DFT results

Cs2KInI6 [Fm-3m, #225], -2.4% biaxial strain in the (001) plane | PBEsol | volume 45 Å³ per atom
Sn3SiGe4 [Cm, #8], -0.5% biaxial strain in the (001) plane | PBE0 (remark: doubtful: the k-mesh, or the interpolation on it, may be too coarse) | computed band gap 0.5 eV
AuAlI4 [C2/m, #12], at 3 GPa | PBE+D3(BJ) | lattice constant a 13.10 Å | lattice constant b 3.937 Å | lattice constant c 7.146 Å | density 6.854 g/cm³ | mean distance to the nearest neighbour 2.661 Å | mean distance from the Al site to its 6 nearest neighbours 2.756 Å
C16 Zr2Rh, -1.5% biaxial strain in the (001) plane | PBEsol | lowest optical phonon at the zone centre (negative if imaginary) 96.96 cm⁻¹